Calculated properties

crystal & symmetry & case & method & remark & result \\
\hline
a free-standing (100) film of 3 cation layers cut from θ (C2/m) Al2O3 & - & indexed on a 11.8 × 2.9 × 5.6 Å cell, bare & one-shot HSE06 on r2SCAN+rVV10 orbitals and geometries & not checked against measurements & surface energy γ (mean of both faces) 1.00 J/m^2; energy relative to the bulk α (corundum, R-3c) phase 384.9 meV per cation; energy of the crystal that it was cut from relative to the bulk α (corundum, R-3c) phase 45.1 meV per cation \\
borophosphosilicate glass with a 3:2:14 molar ratio of boron to phosphorus to silicon (model composition Si$_{28}$B$_6$P$_4$O$_{75}$) & - & reaction Si-O + HF → Si-F + H-O of one molecule with one Si-O bond, single reaction site picked for a low TS: breaking bond 1.63 Å, first shell of attacked Si 4 O, first shell of leaving O 2 Si, angle at leaving atom 126° & transition-state theory on r2SCAN+rVV10 & not checked against measurements; the glass is a bond-switching model; may be several orders of magnitude too high; the highest of 2 saddles; no tunnelling or back reaction & decadic logarithm of the rate coefficient in s⁻¹ for a molecule in the site neighbouring the bond at 25 °C 0.1; log10 of the rate in s⁻¹, normalized per bond, at the equilibrium gas loading for 1 bar and 25 °C -2.3 \\
electron-induced heterolytic dissociation Mo(CO)(PH3) → Mo(PH3)⁻ + CO⁺ in the gas phase & - & - & PBE0-D3(BJ)//ωB97X-D3(BJ) & not checked against measurements; a ground state's spin is unsure; the neutral has a lower form & thermochemical threshold E$_{th}$(0 K) 15.25 eV \\
Si(100)-(2×1), with one H on each dimer atom & - & reaction Si-H* + SiCl4 → Si-SiCl3* + HCl, 1.18 nm² cell, gas at 10 Pa & transition-state theory on ωB97M-V//r2SCAN+rVV10 & r2SCAN+rVV10 missed its lab check on sticking probabilities; an upper limit; other bonds change too; with estimated vibrations & decadic logarithm of the rate coefficient in s⁻¹ for reaction out of the adsorbed state at 250 °C -8.6 \\
bare monoclinic HfO2(-111) & - & C atom (bonded to 3 H and Al) of intact adsorbed AlMe2Cl, coverage 0.76 per nm² & HSE06 ΔSCF on r2SCAN+rVV10 geometries & not checked against measurements & C 1s BE shift from the vapor-phase Me2AlCl value for C with bonds to 3 H and Al -1.44 eV \\
(101) face of alpha-cristobalite SiO$_2$ carrying 4.9 hydroxyls per square nanometre as single silanols & - & Hf atom (in C6H20HfN3O3Sn; bonded to 2 O and 3 N) of the adsorbed product of the step Sn-O-H* + Hf(NMe2)4 → Sn-O-Hf(NMe2)3* + HNMe2 (earlier: SnCl4 binds at O-H and loses Cl as HCl, then H2O replaces the grafted group's Cl with OH, releasing HCl (three times)), at a coverage of 0.61/nm² & PBEsol ΔSCF on r2SCAN+rVV10 geometries & its lab check passed, but had no case like this; its calibration, in a metal, may not carry over; the product may have lower forms; less sure for a transition metal in a compound & Hf 4f7/2 core ionization energy (relative to the vacuum level of the surface with no adsorbate, calibrated using one experimental peak) 21.25 eV \\
NiCp adsorbed on Al/Ni-terminated NiAl(110) precovered with 0.6 Ni(Cp) per nm² & - & lateral cell area: 1.64 nm² & rev-vdW-DF2 & - & d$_{min}$(Ni_ads-Ni_surf) 2.40 Å; nearest-neighbour Ni_ads–Al_surf distance 2.48 Å; longest Ni-C bond length in the adsorbate 2.12 Å; intramolecular C–C bond length of the adsorbed species 1.43 Å \\
Si(CH$_3$)$_2$(OH)(ads) → Si(CH$_3$)(OH)(ads) + CH$_3$(ads) on W(110) & - & - & harmonic transition-state theory on RPBE//rev-vdW-DF2 & - & log10 k$_f$(200 °C) in s⁻¹ 6.6; log10 k$_f$(300 °C) in s⁻¹ 7.7; log10 k$_f$(400 °C) in s⁻¹ 8.5; log10 of the reverse rate constant in s⁻¹ at 300 °C, per site at unit coverages 4.3 \\
gaseous TiCp2Cl⁻ & - & triplet, anion of: chlorobis(cyclopentadienyl)titanium & B2GP-PLYP-D3(BJ)//ωB97X-D3(BJ) & the singlet is spin-contaminated, so the true gap may differ much & singlet–triplet splitting ΔE$_{ST}$ (singlet minus triplet, no ZPE) 0.19 eV \\
low-density a-InGaZnO$_4$ model with ρ = 5.24 g·cm⁻³ & - & Ga atom (bonded to 4 O at 1.81 to 1.85 Å), sample 1, generated by quenching, no defect introduced & LAK on r2SCAN geometries & such values missed their lab check; a learned potential made the glass & C_Q (e²qQ/h) of ⁷¹Ga 13.5 MHz \\
IrAl & Pm$\bar{3}$m & P$_{\mathrm{i}}$ diffusion, exposed to PH$_3$ and H$_2$ at 1 bar each, extrapolated from infinite dilution, ignoring compound formation & RPBE + harmonic transition-state theory on rescaled r2SCAN geometries and vibrations & not checked against measurements; the real crystal is probably full of vacancies, unlike this ideal one; the small cell strains the interstitial, raising its energy; the small cell strains the saddle, raising its energy & common logarithm of the permeability coefficient in atoms per metre per second at 100 °C -67.4; common logarithm of the permeability coefficient in atoms per metre per second at 400 °C -27.0; common logarithm of the permeability coefficient in atoms per metre per second at 800 °C -8.2 \\
zincblende gallium arsenide & - & pair made of a Ga monovacancy and H at an interstitial site (V$_{\mathrm{Ga}}$–H$_{\mathrm{i}}$), charge -1, spin 1/2, about Cs symmetry, nucleus: As with 3 Ga at 2.43 to 2.46 Å, with the most spin, mean of 2 alike & r2SCAN on HSE06 geometries & probably depends on the cell's size; the isotropic part lacks core polarization; in a test radical the isotropic part was over 25% off the all-electron value & isotropic hyperfine coupling to arsenic-75 281 MHz; axial hyperfine interaction parameter b for ⁷⁵As (where A∥ = a + 2b) 75.5 MHz \\
TiN(100) surface carrying 8.4 adsorbed fluorine atoms per nm², with no adsorbates beforehand & - & reaction HF(g) → F(surface) + 1/2 H2(g), A = 0.71 nm² per surface cell & rev-vdW-DF2//r2SCAN+rVV10 & not checked against measurements & cumulative average reaction energy up to this coverage, starting from zero -1.35 eV \\
MgCp2 adsorbed on bare NiSi(010), in the setting Pnma, whose b is the shortest axis & - & coverage 0.89 per nm², reacted: split into MgC5H5 (on Ni) and C5H5 (on Ni and Si), 5 Mg-C bonds opened & r2SCAN+rVV10 & not checked against measurements; the thin slab distorts; the surface is metastable, as it has a lower form; other products may be lower & ΔE$_{ads}$, reactive, from the gas phase (exothermic < 0) -2.28 eV \\
C-type yttrium oxide & - & Y monovacancy (V$_{\mathrm{Y}}$), most stable geometry for each charge state & hybrid DFT (HSE06) & the supercell may bias an open shell's anisotropy; not checked against measurements & lowest eigenvalue of the elastic dipole tensor in charge state 0 (positive for lattice expansion) -3.2 eV; intermediate eigenvalue of the elastic dipole tensor in charge state 0 (positive for lattice expansion) 7.6 eV; largest principal value of the elastic dipole tensor in charge state 0 (positive for lattice expansion) 9.8 eV \\
one N2 molecule on free-standing monolayer 1H-MoS2 with one S vacancy in the upper face & - & in its physisorption well on the upper side & r2SCAN+rVV10 & - & height of its centre of mass above the sheet's mid-plane 4.15 Å; in-plane separation between the molecular center of mass (COM) and the center of the defect 0.33 Å; acute angle between the molecule's axis and the sheet's normal 69 degrees; Bader net charge Q$_{mol}$ on the molecule -0.02 e; minimum N(molecule)–S(membrane) separation 3.61 Å; minimum N(molecule)–Mo(membrane) separation 4.25 Å \\